Computed values

formula  space group  method  remark  result
α2-AlTi3  -  r2SCAN+rVV10  -  elongation ratio of the Wulff shape 1.04; flatness of the minimum-surface-energy crystal shape 1; percentage area of the main crystallographic form in the equilibrium habit 47 %; weighted surface energy of the Wulff shape 2.38 J m⁻²; nanoparticle formation energy (size 5 nm) 0.009 eV atom⁻¹; Wulff shape sphericity Ψ 0.97
hexagonal InSSc2  P63/mmc, hexagonal  r2SCAN+rVV10  -  elongation ratio of the Wulff shape 1.45; flatness of the minimum-surface-energy crystal shape 1; percentage area of the main crystallographic form in the equilibrium habit 45 %; weighted surface energy of the Wulff shape 1.233 J m⁻²; nanoparticle formation energy (size 5 nm) -1.144 eV atom⁻¹; Wulff shape sphericity Ψ 0.93
HfOsSi  P-62m  r2SCAN meta-GGA  -  elongation ratio of the Wulff shape 1; flatness of the minimum-surface-energy crystal shape 1.1; weighted surface energy of the Wulff shape 2.25 J m⁻²; nanoparticle formation energy (size 5 nm) -0.601 eV atom⁻¹; Wulff shape sphericity Ψ 0.91
1T-Se2Ti  -  r2SCAN+rVV10  -  elongation ratio of the Wulff shape 1; flatness of the minimum-surface-energy crystal shape 3.14; percentage area of the main crystallographic form in the equilibrium habit 58 %; weighted surface energy of the Wulff shape 0.37 J m⁻²; nanoparticle formation energy (size 5 nm) -1.223 eV atom⁻¹; Wulff shape sphericity Ψ 0.75
rhombohedral PtTe  R-3m, rhombohedral  r2SCAN+rVV10  with most of the surface rearranged  elongation ratio of the Wulff shape 1; flatness of the minimum-surface-energy crystal shape 2.82; percentage area of the main crystallographic form in the equilibrium habit 49 %; weighted surface energy of the Wulff shape 0.62 J m⁻²; nanoparticle formation energy (size 5 nm) -0.231 eV atom⁻¹; Wulff shape sphericity Ψ 0.78
tetragonal N2SmU  P4/mmm, tetragonal  r2SCAN meta-GGA  -  elongation ratio of the Wulff shape 1; flatness of the minimum-surface-energy crystal shape 1.01; percentage area of the main crystallographic form in the equilibrium habit 64 %; weighted surface energy of the Wulff shape 1.03 J m⁻²; nanoparticle formation energy (size 5 nm) -1.467 eV atom⁻¹; Wulff shape sphericity Ψ 0.82
triclinic C2CsO6Pr  P-1, triclinic  r2SCAN+rVV10  -  elongation ratio of the Wulff shape 1.71; flatness of the minimum-surface-energy crystal shape 1.16; percentage area of the main crystallographic form in the equilibrium habit 28 %; weighted surface energy of the Wulff shape 0.49 J m⁻²; nanoparticle formation energy (size 5 nm) -2.270 eV atom⁻¹; Wulff shape sphericity Ψ 0.86
Ni3Si4  R-3m  r2SCAN meta-GGA  with most of the surface rearranged  elongation ratio of the Wulff shape 1.01; flatness of the minimum-surface-energy crystal shape 1; percentage area of the main crystallographic form in the equilibrium habit 36 %; weighted surface energy of the Wulff shape 1.498 J m⁻²; nanoparticle formation energy (size 5 nm) -0.222 eV atom⁻¹; Wulff shape sphericity Ψ 0.94